Compound	Case	Theory	Remark	s-channel spin population in the atom's projector augmented-wave sphere [electrons]
amorphous InGaZnO4	H atom (neighbours Zn at 1.68 Å (which has 3 O), In at 1.98 Å (6 O); nearest O at 2.41 and 2.74 Å) at an O vacancy holding one H (charge 0; as H on metal; the missing O was bonded to 2 In, 1 Ga and 1 Zn; nearest metals In at 1.9 Å, In at 2.1 Å, Zn at 2.2 Å, Ga at 3.3 Å and Ga at 3.4 Å)	LAK on r²SCAN geometries	a learned potential made the glass; it may ionize in a larger cell; this form is never the stable one in HSE06	0.003